DFT results

| Formula | Space group | System | Theory | Softest optical mode frequency at q = 0 (negative if unstable) [cm^-1] |
|---|---|---|---|---|
| L12 Pd3Au | Pm-3m | +2% biaxial strain in the (110) plane | PBEsol | 117.3 |